DFT results

Formula  Symmetry  System  Functional  Remark  ΔHf [eV atom⁻¹]  experimental value
ZnInAl  P4mm  -  SevenNet-0 (machine-learned potential)  doubtful: it relaxed to a cell whose proportions differ from the given one's by over 8%  0.1  -
La2Ti3AuSi4  P-4m2  -  DFT-r2SCAN  -  -0.7  -
Na2NbSbO6  R-3  R-3-type order, 100% pairs of dissimilar atoms  MACE-MPA-0 (machine-learned potential)  -  -2.1  -
AlB5P6  Amm2  -  r²SCAN+rVV10  -  0.1  -
SrCaHg4Bi4  P2/m  -  DFT-r2SCAN  doubtful: it includes the strain energy of another functional's geometry  -0.3  -
Sr4Fe6MoO16  Fmm2  -  PBE+U  -  -2.3  -
HfZrCrN3  P3m1  -  RPBE  -  -1.1  -
MoAs  I41md  -  PW91  doubtful: it includes the strain energy of another functional's geometry  -0.2  -
K2TaNbS6  Fm-3m  -  DFT-PBE  -  -1.0  -
ScAsO4  I-4  -  DFT-r2SCAN  -  -2.3  -
Na4IrO4  I4/m  -  DFT-r2SCAN  doubtful: it includes the strain energy of another functional's geometry  -1.4  -
InGaNAs  P3m1  -  DFT (LDA)  -  0.1  -
CuS  P42/mmc  -  DFT-PBE  -  -0.1  CuS (covellite, P63/mmc): formation enthalpy -53.1 kJ/mol (298.15 K)
HfTaC2  R-3m  -  SevenNet-0 (machine-learned potential)  -  -0.9  -
rutile HfO2  -  -  DFT-r2SCAN  doubtful: it includes the strain energy of another functional's geometry  -3.9  HfO2 (phase not stated): formation enthalpy -1113.5 kJ/mol (298 K)
TlGaSeTe  R3m  -  r²SCAN+D4  doubtful: it includes the strain energy of another functional's geometry  -0.3  -